Q: What does r²SCAN give for orthorhombic CaTiO3 in Pnma?
A: The density is 4.05 g/cm³ and the atomization energy per atom is 6.51 eV per atom.
Experimentally, it has a density of 4 g/cm³ (perovskite, approximate).